{"formula": "BrHSr", "sg": "No. 129", "case": "neutral hydrogen vacancy defect, 24-atom cell, from the pure elements", "xc": "PBEsol", "formation energy [eV]": 1.39}
{"formula": "CdLi3", "sg": "No. 225", "case": "neutral cadmium antisite on the lithium site (next to 8 Li), 32-atom cell, Li-rich", "xc": "PET-MAD-S 1.6 (machine-learned potential)", "formation energy [eV]": 0.45}
{"formula": "ordered Y5Ge1.5Si1.5", "sg": "No. 189", "case": "neutral yttrium self-interstitial, 32-atom cell, from the pure elements", "xc": "PBE", "formation energy [eV]": 3.21}
{"formula": "alpha-Cl2Mg", "case": "neutral magnesium self-interstitial, under +2% of biaxial strain in the (0001) plane, 36-atom cell, Cl-rich", "xc": "SevenNet-l3i5 (machine-learned potential)", "remark": "doubtful: it includes the strain energy of another functional's geometry", "formation energy [eV]": 7.79}
{"formula": "hcp Al", "sg": "P63/mmc", "case": "neutral Al interstitial, 48-atom cell, from the pure elements", "xc": "PBEsol", "formation energy [eV]": 2.69}
{"formula": "orthorhombic B2Ru", "case": "neutral carbon in an interstitial position, 24-atom cell, B-rich", "xc": "LAK", "remark": "doubtful: it includes the strain energy of another functional's geometry", "formation energy [eV]": 5.95}
{"formula": "HfO8TiZr2", "sg": "No. 82", "case": "neutral hafnium antisite on the zirconium site (4-fold site), 24-atom cell, from the pure elements", "xc": "SevenNet-l3i5 (machine-learned potential)", "formation energy [eV]": -0.58}
{"formula": "rock-salt HfN", "case": "neutral carbon in an interstitial position, 32-atom cell, N-rich", "xc": "PET-OMAD-S (machine-learned potential)", "formation energy [eV]": 4.50}
{"formula": "TeZn", "case": "neutral tellurium vacancy defect, 32-atom cell, Te-rich", "xc": "PBEsol", "formation energy [eV]": 3.16}
{"formula": "Sn2CGe", "sg": "R3m", "case": "neutral Ge vacancy, 28-atom cell, from the pure elements", "xc": "PBEsol", "formation energy [eV]": -0.62}
{"formula": "Ag9AuIn2", "sg": "No. 123", "case": "neutral gold self-interstitial, 24-atom cell, from the pure elements", "xc": "PET-MAD-S 1.6 (machine-learned potential)", "formation energy [eV]": 2.88}
{"formula": "TaNbS4", "sg": "P63/mmc", "case": "neutral S vacancy (next to 3 Nb), 36-atom cell, from the pure elements", "xc": "PET-OMAD-S (machine-learned potential)", "remark": "doubtful: it includes the strain energy of another functional's geometry", "formation energy [eV]": 2.10}
{"formula": "Ga2Al3As3Sb2", "sg": "P1", "case": "neutral Al-on-Ga antisite (next to 4 As), 30-atom cell, from the pure elements", "xc": "PBE+D3", "remark": "doubtful: it includes the strain energy of another functional's geometry", "formation energy [eV]": -0.26}
{"formula": "ReS8Ta2W", "sg": "No. 25", "case": "neutral sulfur vacancy defect (next to 2 Ta and 1 W), 24-atom cell, from the pure elements", "xc": "rev-vdW-DF2", "formation energy [eV]": 3.34}
{"formula": "PdZnAl4", "sg": "R-3m", "case": "neutral Pd vacancy, 24-atom cell, from the pure elements", "xc": "PBEsol", "formation energy [eV]": 3.18}
{"formula": "AlGaIn2O6", "sg": "No. 146", "case": "neutral indium antisite on the aluminum site, 40-atom cell, from the pure elements", "xc": "MACE-MPA-0 (machine-learned potential)", "formation energy [eV]": 4.11}
{"formula": "CuAgAl2Se4", "sg": "I-4", "case": "neutral Al vacancy (site 1 of 2), 32-atom cell, from the pure elements", "xc": "PBE+D3(BJ)", "remark": "doubtful: it includes the strain energy of another functional's geometry", "formation energy [eV]": 3.34}
{"formula": "Ge3Si", "sg": "P3m1", "case": "neutral Ge interstitial, 36-atom cell, Ge-rich", "xc": "BLYP", "remark": "doubtful: it includes the strain energy of another functional's geometry", "formation energy [eV]": 4.19}
{"formula": "Al3In2N6Sc", "sg": "No. 156", "case": "neutral scandium self-interstitial, 36-atom cell, from the pure elements", "xc": "PBEsol", "formation energy [eV]": 2.85}
{"formula": "SiO2", "sg": "P21", "case": "neutral Si vacancy (site 1 of 2), 36-atom cell, O-rich", "xc": "AM05", "remark": "doubtful: it includes the strain energy of another functional's geometry", "formation energy [eV]": 7.41}
{"formula": "CdHgMgTe3", "sg": "No. 44", "case": "neutral tellurium vacancy defect (next to 2 Cd and 2 Mg), 30-atom cell, from the pure elements", "xc": "PET-OMAD-S (machine-learned potential)", "formation energy [eV]": 2.62}
{"formula": "CrMoS4", "sg": "No. 187", "case": "neutral chromium antisite on the sulfur site (next to 3 Cr), 24-atom cell, from the pure elements", "xc": "rVV10", "remark": "doubtful", "formation energy [eV]": 3.48}
{"formula": "Cd3SSe2", "sg": "Cm", "case": "neutral Se vacancy (site 3 of 4), 36-atom cell, from the pure elements", "xc": "vdW-DF", "remark": "doubtful: it includes the strain energy of another functional's geometry", "formation energy [eV]": 1.52}
{"formula": "TiTaTe4", "sg": "P-3m1", "case": "neutral Te vacancy (next to 3 Ti), 24-atom cell, from the pure elements", "xc": "vdW-DF-C09", "remark": "doubtful: it includes the strain energy of another functional's geometry", "formation energy [eV]": 2.93}
{"formula": "ordered In0.75Ga0.25N", "sg": "No. 156", "case": "neutral indium vacancy defect (site 1 of 6), 48-atom cell, from the pure elements", "xc": "PBE", "remark": "doubtful: it includes the strain energy of another functional's geometry", "formation energy [eV]": 5.65}
{"formula": "MoSTe3W", "sg": "No. 156", "case": "neutral sulfur antisite on the tungsten site, 24-atom cell, from the pure elements", "xc": "rVV10", "formation energy [eV]": 3.46}
{"formula": "delta-H2Ti", "case": "neutral titanium vacancy defect, 48-atom cell, Ti-rich", "xc": "PBEsol", "formation energy [eV]": 2.51}
{"formula": "Si-II", "case": "neutral single vacancy, 32-atom cell, from the pure elements", "xc": "PBEsol", "formation energy [eV]": 1.11, "experiment": "Si (Fd-3m): vacancy formation energy 3.6 eV (error 0.5 eV)"}
{"formula": "SSe", "sg": "No. 3", "case": "neutral selenium vacancy defect (next to 2 S), 24-atom cell, Se-rich", "xc": "TPSS", "remark": "doubtful: it includes the strain energy of another functional's geometry", "formation energy [eV]": 0.75}
{"formula": "TaWMoN3", "sg": "P3m1", "case": "neutral Ta vacancy, 24-atom cell, from the pure elements", "xc": "PBEsol", "remark": "doubtful: it includes the strain energy of another functional's geometry", "formation energy [eV]": 1.33}
{"formula": "KLaC4", "sg": "C2", "case": "neutral La vacancy, 24-atom cell, from the pure elements", "xc": "PET-OMat-S (machine-learned potential)", "formation energy [eV]": 5.04}
{"formula": "Hf2SnGeO8", "sg": "Immm", "case": "neutral O interstitial, 36-atom cell, from the pure elements", "xc": "PBE", "remark": "doubtful: it includes the strain energy of another functional's geometry", "formation energy [eV]": 1.83}